Simulation summary

* low-density non-crystalline InGaZnO₄ (mass density 5.24 g/cm³), O atom (bonded to 1 In, 1 Ga and 1 Zn at 1.87 to 2.10 Å), quenched, defect-free, sample ID 1: LAK on r2SCAN geometries (remark: such values missed their lab check; a learned potential made the glass) nuclear quadrupole coupling constant C_Q of ¹⁷O 4.49 MHz